Simulation summary

With r2SCAN, we obtain for interstitial-type H defect near the boundary of non-crystalline HfO₂ on non-crystalline In₃GaZn₂O₈ (d = 3.0 Å from interface 1 into a-In₃GaZn₂O₈, bonding: 1 O (q = +1), 1 Hf + 1 Zn (q = -1)) (remark: one site in one model; its depth differs with its charge; the same calculation in HSE06 missed its lab check) a Hubbard U of the defect level, U_eff, with q = 0 as the middle charge state of -3.87 eV.

With HSE06, we obtain for substitutional Hg on the Ga site in wurtzite GaN (most stable configuration of each charge state) (remark: not checked against measurements) a lowest eigenvalue of the elastic dipole tensor in charge state -1, with the Fermi level at the VBM (positive for lattice expansion) of 11.2 eV, a median eigenvalue of P_ij for q = -1 and E_F = E_v (positive = lattice expansion) of 11.2 eV and a largest elastic dipole eigenvalue at charge -1, Fermi energy at the valence-band maximum (positive if the lattice expands) of 14.4 eV.